We ran DFT (r2SCAN) on TiSnO4 [Cmmm] and found that its theoretical density is 5.67 g/cm3, its E<sub>hull</sub> (compound itself excluded from the hull) is 25 meV/atom and its crystal binding energy relative to isolated atoms is 5.79 eV atom⁻¹.

We ran r2SCAN, averaged at 300 K on Na2 O3 Pb2 [No. 199] and found that its average hole effective mass is 0.23 m₀.

When La2S3 [Pnma] is calculated with r2SCAN+rVV10, the ΔE<sub>f</sub> is -2.54 eV atom⁻¹. In the lab, it shows a formation enthalpy of -1184.1 kJ/mol (rhomb, 298 K).

When PtSn4-type IrSn<sub>4</sub> is calculated with DFT (r2SCAN), the theoretical density is 9.56 g/cm3, the E<sub>hull</sub> (compound itself excluded from the hull) is 31 meV/atom, the crystal binding energy relative to isolated atoms is 4.18 eV atom⁻¹ and the density of states at the Fermi level is 0.33 per eV per atom.

We ran r2SCAN+D4 on Br2 Ge1 [No. 164] and found that its magnetization M is 0.00 μ_B/atom.

When SnWO4 [I41/a] is calculated with r2SCAN, of the electrons alone, at long wavelengths, the RI is 2.340 and the optical birefringence is 0.139.

When B1 Bi1 F6 [No. 4] is calculated with r2SCAN+rVV10, the minimum optical vibrational frequency is 61 cm-1, the frequency of the highest optical mode at the Γ point (LO–TO splitting included) is 1196 cm-1, the total hyperbolic bandwidth is 489 cm-1 and the frequency of the softest polar mode is 61 cm-1.

When Ce1 O6 Th2 [No. 164] is calculated with r2SCAN+rVV10, the theoretical density is 9.14 g/cm3, the E<sub>hull</sub> (compound itself excluded from the hull) is 7 meV/atom and the crystal binding energy relative to isolated atoms is 7.89 eV atom⁻¹.

We ran DD-r2SCANH with spin-orbit coupling on Cu2GaRhO4 [R-3m] and found that its calculated E<sub>gap</sub> is 2.68 eV.

When Bi13 I6 Ni4 [No. 71] is calculated with r2SCAN+rVV10, the ΔE<sub>f</sub> is -0.18 eV atom⁻¹.

We ran hybrid DFT (HSE06) on Ca1 H6 Li1 Rh1 [No. 216] and found that its calculated minimum direct energy gap is 4.77 eV.

We ran DFT (PBEsol) on the (116) surface of PrPd5Cu2 [I4/mmm] and found that its work function φ is 4.25 eV.